Computed values

Within RPBE, a neutral vacancy on the Sb sublattice in Na3SbO3 [I-43m, No. 217] (periodic cell with 28 atoms) is found to have a calculated widest gap near the Fermi level of 2.361 eV and a calculated gap between filled and empty levels of 0.000 eV.
Measurements on undoped SbSeI (Pnma) find a band gap of 1.7 eV (single crystal, indirect). Within r²SCAN, a Pb-on-Sb substitution in antimony selenoiodide [Pnma, No. 62] (12.5% Pb doping) is found to have a calculated widest gap near the Fermi level of 1.577 eV and a calculated gap between filled and empty levels of 0.000 eV.
Within PBE, Ga2Al2GeO8 [C2/m] is found to have a calculated widest gap near the Fermi level of 2.823 eV and a calculated gap between filled and empty levels of 2.823 eV.
A F-on-O substitution (site 5 of 8) in niobium vanadium molybdenum oxide (NbVMoO8) [Cm, No. 8] (12.5% F doping) was studied in LDA, where its calculated widest gap near the Fermi level equals 0.921 eV and its calculated gap between filled and empty levels equals 0.000 eV.
copper aluminum sulfide (CuAl5S8) [F-43m, No. 216] was studied in HSEsol, where its calculated widest gap near the Fermi level equals 2.487 eV and its calculated gap between filled and empty levels equals 2.487 eV.
Within r²SCAN, Al substituting for Zn (next to 3 S and 1 Se) in Zn2SeS [P3m1] (1 in 16) is found to have a calculated widest gap near the Fermi level of 1.934 eV and a calculated gap between filled and empty levels of 0.000 eV.
In the lab, SiO2 (P3121) shows a band gap of 9.0 eV (quartz, approximate). Within HSE06@PBE, alpha-quartz SiO2 [P3121] is found to have a calculated widest gap near the Fermi level of 7.693 eV and a calculated gap between filled and empty levels of 7.693 eV.
Within HSE03, InGaPAs [P3m1] is found to have a calculated widest gap near the Fermi level of 0.754 eV and a calculated gap between filled and empty levels of 0.754 eV.